Computed values

Task: estimate the r²SCAN + T-matrix and Boltzmann transport result for Al-site C (C(Al)) in aluminum antimonide (charge -1, no free-carrier scattering, 1e20 defects/cm³) (remark: this method missed its lab check on dopants that give free carriers; the defect's scattering is probably a little low).
Answer: ⟨τph-def⁻¹⟩ at 0.5 THz (IFC perturbation only) 0.089 ns⁻¹, ⟨τph-def⁻¹⟩ at 1 THz (IFC perturbation only) 1.8 ns⁻¹, ⟨τph-def⁻¹⟩ at 1.5 THz (IFC perturbation only) 16 ns⁻¹, ⟨τph-def⁻¹⟩ at 2 THz (IFC perturbation only) 26 ns⁻¹ and ⟨τph-def⁻¹⟩ at 3 THz (IFC perturbation only) 18 ns⁻¹